{"formula": "B2H6 adsorbed on the clean TiN(100) surface", "case": "coverage 0.86 × 10¹⁴ cm⁻², molecular state", "xc": "r²SCAN+rVV10", "shortest H(adsorbate)-Ti(surface) bond length [Å]": 2.25, "largest change in B–H bond distance upon adsorption [Å]": 0.014}
{"formula": "Ta(NMe2)5 adsorbed on bare rutile TiO2(110)", "case": "coverage 0.87 × 10¹⁴ cm⁻², molecular state", "xc": "r²SCAN+rVV10", "remark": "the gap nearly closes, so it's sensitive to the cell and method", "shortest H(adsorbate)-Ti(surface) bond length [Å]": 2.24, "largest change in Ta–N bond distance upon adsorption [Å]": 0.046, "largest change in C–H bond distance upon adsorption [Å]": 0.025, "largest change in C–N bond distance upon adsorption [Å]": -0.020}
{"formula": "SiMe4 adsorbed on bare C54-TiSi2(001)", "case": "coverage 0.64 × 10¹⁴ cm⁻², molecular state", "xc": "r²SCAN+rVV10", "remark": "the thin slab distorts; the surface is metastable, as it has a lower form", "shortest H(adsorbate)-Ti(surface) bond length [Å]": 2.40, "largest change in Si–C bond distance upon adsorption [Å]": 0.016, "largest change in C–H bond distance upon adsorption [Å]": 0.010}